[PW6B95-D3(BJ)//ωB97X-D3(BJ)] reactant complex of the gas-phase abstraction Ni(tmeda)Cl2 + O → Ni(CH3N(CH3)CH2CHN(CH3)CH3)Cl2 + OH, triplet; tmeda: tetramethylethylenediamine (remark: not checked against measurements): ΔH(298 K) relative to separated reactants = -80.7 kJ/mol
[r²SCAN-D4//ωB97X-D3(BJ)] the product complex of the gas-phase protolysis Rh(EtCp)(chd) + HI → Rh(chd)I + EtCpH, singlet; EtCpH: 1-ethylcyclopentadiene, chd: 1,3-cyclohexadiene (remark: not checked against measurements): ΔH(298 K) relative to separated reactants = -58.1 kJ/mol
[PW6B95-D3(BJ)//ωB97X-D3(BJ)] gas-phase SiF2(CH3)2 + Al(CH3)3 ligand-exchange product complex before dissociation into SiF(CH3)3 and Al(CH3)2F, singlet (remark: not checked against measurements): ΔH(298 K) relative to separated reactants = -109.6 kJ/mol
[PW6B95-D3(BJ)//ωB97X-D3(BJ)] the reactant complex of the gas-phase ligand exchange TiHBr3 + BH3 → TiH2Br2 + BH2Br, singlet (remark: not checked against measurements): ΔH(298 K) relative to separated reactants = -201.6 kJ/mol
[PBE0-D3(BJ)//ωB97X-D3(BJ)] gas-phase reactant complex (RC) in which (CH3)3CNH2 meets Pt(acac)2 ahead of protolytic exchange to Pt((CH3)3CNH)(acac) + Hacac, singlet; Hacac: acetylacetone (enol), acac: acetylacetonate (remark: not checked against measurements): ΔH(298 K) relative to separated reactants = -30.7 kJ/mol
[ωB97M-V//ωB97X-D3(BJ)] reactant complex of the gas-phase addition MoO2(acac)2 + BH3 → MoH(O)(BH2O)(acac)2, singlet; acac: acetylacetonate (remark: not checked against measurements): ΔH(298 K) relative to separated reactants = -75.2 kJ/mol
[PBE0-D3(BJ)//ωB97X-D3(BJ)] reactant complex of the gas-phase protolysis WHCp2(OH) + H2O → WCp2(OH)2 + H2, singlet (remark: not checked against measurements): ΔH(298 K) relative to separated reactants = -42.9 kJ/mol
[r²SCAN-D4//ωB97X-D3(BJ)] product complex for the gas-phase protonolysis reaction ScH2Br + H2 → ScH3 + HBr, singlet (remark: not checked against measurements): ΔH(298 K) relative to separated reactants = 185.4 kJ/mol
[r²SCAN-D4//ωB97X-D3(BJ)] reactant complex of the gas-phase ligand exchange NiCp(NO) + Al(CH3)3 → Ni(CH3)(NO) + Al(CH3)2Cp, singlet (remark: not checked against measurements; spin-contaminated): ΔH(298 K) relative to separated reactants = -25.3 kJ/mol
[ωB97M-V//ωB97X-D3(BJ)] reactant-side complex (gas-phase insertion, MoOCl4 + GeH2 → MoO(GeH2Cl)Cl3), singlet (remark: not checked against measurements): ΔH(298 K) relative to separated reactants = -76.6 kJ/mol
[ωB97M-V//ωB97X-D3(BJ)] initial complex formed between RuCl2(CO)3 and CH3OH in the gas phase before protolytic cleavage to Ru(CH3O)Cl(CO)3 and HCl, singlet (remark: not checked against measurements): ΔH(298 K) relative to separated reactants = -127.7 kJ/mol
[PBE0-D3(BJ)//ωB97X-D3(BJ)] the reactant complex of the gas-phase protolysis Sn(OH)3Cl + H2O → Sn(OH)4 + HCl, singlet (remark: not checked against measurements): ΔH(298 K) relative to separated reactants = -48.1 kJ/mol
[r²SCAN-D4//ωB97X-D3(BJ)] the product complex of the gas-phase abstraction PtF6 + SiCl3 → PtF5 + SiCl3F, doublet (remark: not checked against measurements; strong spin-orbit coupling is left out): ΔH(298 K) relative to separated reactants = -479.6 kJ/mol
[PBE0-D3(BJ)//ωB97X-D3(BJ)] the reactant complex of the gas-phase insertion RhCl(CO)2 + SiHCl → Rh(SiHCl2)(CO)2, singlet (remark: not checked against measurements): ΔH(298 K) relative to separated reactants = -212.6 kJ/mol
[r²SCAN-D4//ωB97X-D3(BJ)] product complex of the gas-phase ligand exchange BHCl2 + BH3 → BH2Cl + BH2Cl, singlet (remark: not checked against measurements): ΔH(298 K) relative to separated reactants = -111.1 kJ/mol
[ωB97M-V//ωB97X-D3(BJ)] reactant complex of the gas-phase protolysis Sc(Me-amd)Cp2 + HCl → ScCp2Cl + HMe-amd, singlet; HMe-amd: N,N'-dimethylacetamidine, Me-amd: N,N'-dimethylacetamidinate (remark: not checked against measurements): ΔH(298 K) relative to separated reactants = -33.7 kJ/mol